Simulation summary

RPBE gives GeCO₄ (space group Cc, monoclinic) a m_e* of 0.81 m₀.

DFT (PBEsol) predicts that CoAgCu2Al6 (space group P3m1) (-0.8% uniaxial strain along [0001]) has a density of states N(E) averaged over approximately E_F ± 0.2 eV of 0.200 states/eV per atom and a uniaxial stress (tension positive) of -2.074 GPa.

DFT (PBEsol) gives HfNb₂TiC₄ (space group C2/m, monoclinic) (-1% equibiaxial strain in (100)) an average volume per atom of 10.9 A^3/atom.

B3LYP predicts that zinc-blende BP (space group F-43m) (-3% biaxial strain in the (001) plane) has a calculated electronic band gap of 2.29 eV. As measured, unstrained BP (zinc blende, F-43m) has a band gap of 2.0 eV.

DFT (PBEsol) gives Pb₂BiTaO₆ (space group P4/mmm, tetragonal) an average volume per atom of 15.0 A^3/atom.

DFT-LDA gives Mn2PBr (space group P3m1) (on the lattice of Mn2PI) a magnetization M of 0.05 Bohr magnetons per atom.

r2SCAN meta-GGA predicts that Hf₃GeO₈ (space group P4̄m2, tetragonal) (same cell size and shape as Hf₃ZrO₈) has a calculated minimum direct band gap of 1.170 eV.

DFT (PBE) gives Fe₂OS (space group R3m, rhombohedral) an average Fermi velocity of 1.423 10⁵ m/s and a maximum local spin moment of 3.089 Bohr magnetons.

DFT (PBE) predicts that NiRu (space group P4/mmm) has a density of states N(E) averaged over approximately E_F ± 0.2 eV of 1.415 states/eV per atom and an average Fermi velocity of 3.603 10⁵ m/s.

DFT-LDA predicts that hexagonal cadmium telluride (space group P6₃mc, hexagonal) (uniaxial [11̄00] strain of +1%, laterally clamped) has a m_e* of 0.05 m₀. As measured, unstrained CdTe (phase not stated) has an electron mass of 0.096 m_e (zone-centre band edge, estimated for 0 K).

CHGNet 0.3.0 (machine-learned potential) predicts that rutile hafnium oxide (+1.6% equibiaxial strain in (001), other strain components zero) has a strain energy of 8.872 meV per atom and a mean in-plane stress (negative in compression) of 6.616 GPa.

vdW-DF2 gives WReSe2Te2 (space group P3m1) a density of states N(E) averaged over approximately E_F ± 0.2 eV of 0.637 states/eV per atom.

DFT (PBE) predicts that RbW₂O₆ (space group Fm3̄m, cubic) (remark: doubtful: it includes the strain energy of another functional's geometry) has an E_f of -2.14 eV per atom.

optB88-vdW predicts that PtCoOSe (space group R3m, rhombohedral) (uniaxially strained by +1.5% along [11̄00]) (remark: doubtful) has a density of states N(E) averaged over approximately E_F ± 0.2 eV of 0.437 states/eV per atom.

DFT (PBEsol) predicts that Ga₂AlInO₆ (space group R3, rhombohedral) has an E_f of -2.15 eV per atom.

r2SCAN meta-GGA predicts that TiW₄Ru₅ (space group P4/mmm, tetragonal) (+0.8% equibiaxial strain in (001)) has a strain component in the direction normal to (001) of -0.805 %.